First-principles data

Crystal & Space group & Case & Functional & Remark & Result \\
\hline
Cs$_{2}$NaNbOF$_{5}$ & I4mm & vanadium dopant on a niobium site, substituted fraction x = 1/4 & GGA-PBEsol & - & mean density of states in a window of roughly ±0.4 eV centred on E$_{F}$ 0.167 states/eV per atom; largest atomic spin magnetic moment 0.965 μ_B \\
Fe8CoPt5Ni2 & P-1 & far pair & GGA-PBEsol & - & mean density of states in a window of roughly ±0.4 eV centred on E$_{F}$ 0.907 states/eV per atom; spin polarization near the Fermi level -24.96 %; net spin magnetisation per cell 52.44 μ_B; largest atomic spin magnetic moment 2.827 μ_B \\
Np$_{2}$Ni$_{2}$In & P4/mbm & - & GGA-PBEsol & not the ground state & mean density of states in a window of roughly ±0.4 eV centred on E$_{F}$ 2.701 states/eV per atom; spin polarization near the Fermi level 73.49 %; largest atomic spin magnetic moment 3.152 μ_B \\
SrAuZnGa$_{2}$ & I$\bar{4}$m2 & neutral vacant gallium site, 25-site supercell & r²SCAN & - & mean density of states in a window of roughly ±0.4 eV centred on E$_{F}$ 0.424 states/eV per atom \\
NbSi$_{7}$C$_{8}$ & P$\bar{4}$m2 & neutral vacant niobium site, 64-site supercell & GGA-PBEsol & - & mean density of states in a window of roughly ±0.4 eV centred on E$_{F}$ 0.138 states/eV per atom \\
Ag$_{2}$Cu$_{3}$In & P3m1 & nickel dopant on a silver site (site 3 of 4), substituted fraction x = 1/16 & r²SCAN & - & mean density of states in a window of roughly ±0.4 eV centred on E$_{F}$ 0.316 states/eV per atom \\
LaPd$_{4}$Al & Cmmm & neutral lanthanum self-interstitial, 36-site supercell & GGA-PBEsol & - & mean density of states in a window of roughly ±0.4 eV centred on E$_{F}$ 0.450 states/eV per atom \\
Hf$_{2}$Co$_{3}$Ge & P6$_{3}$/mmc & - & GGA-PBEsol & - & mean density of states in a window of roughly ±0.4 eV centred on E$_{F}$ 0.896 states/eV per atom; arithmetic mean of the Voigt and Reuss shear moduli 88.76 GPa; E$_{VRH}$ 232.4 GPa; C11 367.7 GPa; C12 100.2 GPa; C13 133.4 GPa \\
Nb5MoPt2 & P-4m2 & - & r²SCAN & - & mean density of states in a window of roughly ±0.4 eV centred on E$_{F}$ 1.030 states/eV per atom; mixing energy relative to Mo$_{3}$Pt and Nb$_{3}$Pt in the Pm$\bar{3}$n structure -4.531 meV atom⁻¹ \\
Ba$_{2}$Mg$_{17}$ & R$\bar{3}$m & - & r2SCAN+SOC & - & mean density of states in a window of roughly ±0.4 eV centred on E$_{F}$ 0.478 states/eV per atom \\
BaIrNiSi$_{2}$ & I$\bar{4}$m2 & manganese dopant on an iridium site, substituted fraction x = 1/5 & HISS & - & mean density of states in a window of roughly ±0.4 eV centred on E$_{F}$ 0.277 states/eV per atom \\
Ta2NbIr & P42/mmc & neutral Nb-on-Ir antisite, 32-atom cell & HISS & - & mean density of states in a window of roughly ±0.4 eV centred on E$_{F}$ 0.411 states/eV per atom \\
PdSbF$_{6}$ & Fm$\bar{3}$m & bismuth dopant on an antimony site, substituted fraction x = 1/4 & GGA-PBEsol & - & mean density of states in a window of roughly ±0.4 eV centred on E$_{F}$ 0.362 states/eV per atom \\
La$_{8}$PtAs$_{3}$Te$_{4}$ & R$\bar{3}$m & neutral tellurium self-interstitial, 32-site supercell & optB88-vdW & - & mean density of states in a window of roughly ±0.4 eV centred on E$_{F}$ 0.478 states/eV per atom \\
Ba$_{4}$PdZn$_{3}$ & Pmm2 & neutral vacant zinc site (site 1 of 3), 32-site supercell & HISS & - & mean density of states in a window of roughly ±0.4 eV centred on E$_{F}$ 0.719 states/eV per atom \\
NbW$_{5}$Mo$_{2}$ & C2/m & neutral hydrogen in an interstitial position, 24-site supercell & HSE12s & - & mean density of states in a window of roughly ±0.4 eV centred on E$_{F}$ 0.352 states/eV per atom \\